DFT results

formula & case & theory & remark & bond dissociation energy at 0 K [eV] \\
\hline
gas-phase dissociation Ta(NtBu)Br2 → Ta(NtBu)Br + Br & - & B2GP-PLYP-D3(BJ)//ωB97X-D3(BJ) & not checked against measurements; a ground state's spin is unsure & 4.75 \\
gas-phase Al(SiH$_3$)Cl fragmentation yielding AlCl and SiH$_3$ & - & r²SCAN-D4//ωB97X-D3(BJ) & not checked against measurements & 1.20 \\
loss of OH from IrCl3(OH) to give IrCl3 in the gas phase & - & PBE0-D3(BJ)//ωB97X-D3(BJ) & not checked against measurements & 2.53 \\
gas-phase bond fission of SeOCl$_2$ yielding SeCl$_2$ + O & - & ωB97M-V//ωB97X-D3(BJ) & not checked against measurements & 3.54 \\
gas-phase dissociation AcOnBu → CH3C(O)OCH2 + nPr & parent molecule: butyl acetate & PBE0-D3(BJ)//ωB97X-D3(BJ) & not checked against measurements; a structure keeps a stray imaginary mode & 3.59 \\
gas-phase bond fission of SO$_2$ yielding SO + O & - & ωB97M-V//ωB97X-D3(BJ) & not checked against measurements & 5.52 \\
gas-phase dissociation LaCl3(NHMe2) → LaCl3 + HNMe2 & - & B2GP-PLYP-D3(BJ)//ωB97X-D3(BJ) & not checked against measurements & 1.55 \\
the gas-phase dissociation GeF2(OH) → GeF(OH) + F & - & CCSD(T)//ωB97X-D3(BJ) & not checked against measurements & 2.95 \\
gas-phase dissociation Si(iBu)F2 → Si(iBu)F + F & - & ωB97M-V//ωB97X-D3(BJ) & not checked against measurements & 5.02 \\
gas-phase dissociation n-C6H14 → CH3CHCH2CH2CH2CH3 + H & parent molecule: hexane & PBE0-D3(BJ)//ωB97X-D3(BJ) & not checked against measurements & 3.99 \\
the gas-phase dissociation TiF2(NMe2) → TiF(NMe2) + F & - & ωB97M-V//ωB97X-D3(BJ) & not checked against measurements & 6.53 \\
gas-phase bond fission of CFClBr$_2$ yielding CClBr$_2$ + F & - & ωB97M-V//ωB97X-D3(BJ) & not checked against measurements & 4.50 \\
the gas-phase dissociation SnH2(C2H4) → SnH(C2H4) + H & - & ωB97M-V//ωB97X-D3(BJ) & not checked against measurements & 2.61 \\
gas-phase bond fission of Zr(O)H$_2$ yielding ZrH$_2$ + O & - & ωB97M-V//ωB97X-D3(BJ) & not checked against measurements & 7.85 \\
gas-phase dissociation SiCl3(dmae) → SiCl2(dmae) + Cl & dmae: 2-dimethylaminoethoxo & PBE0-D3(BJ)//ωB97X-D3(BJ) & not checked against measurements & 4.38 \\
the gas-phase dissociation GaH2(SMe) → GaH2 + SMe & - & r²SCAN-D4//ωB97X-D3(BJ) & not checked against measurements & 3.46 \\
the gas-phase dissociation Mo(O)MeCl → Mo(O)Me + Cl & - & r²SCAN-D4//ωB97X-D3(BJ) & not checked against measurements & 4.69 \\
gas-phase bond fission of SnCl(NH$_2$) yielding Sn(NH$_2$) + Cl & - & CCSD(T)//ωB97X-D3(BJ) & not checked against measurements & 4.07 \\
gas-phase dissociation BMe3(OH2) → BMe3 + H2O & - & ωB97M-V//ωB97X-D3(BJ) & not checked against measurements & 0.05 \\
the gas-phase dissociation Ru(C2H4)(CO)3 → Ru(C2H4)(CO)2 + CO & - & PBE0-D3(BJ)//ωB97X-D3(BJ) & not checked against measurements & 1.69 \\
the gas-phase dissociation V(NEtMe) → V + NEtMe & - & B2GP-PLYP-D3(BJ)//ωB97X-D3(BJ) & not checked against measurements; a ground state's spin is unsure & 2.77 \\
gas-phase bond fission of GaI$_3$ yielding GaI$_2$ + I & - & PBE0-D3(BJ)//ωB97X-D3(BJ) & not checked against measurements & 2.77 \\
gas-phase dissociation Rh(MeCp)(C2H4) → Rh(C2H4) + MeCp & - & B2GP-PLYP-D3(BJ)//ωB97X-D3(BJ) & not checked against measurements & 3.54 \\
gas-phase dissociation CH2=C=CH2 → CH2C≡CH + H & parent molecule: allene & r²SCAN-D4//ωB97X-D3(BJ) & not checked against measurements & 3.68 \\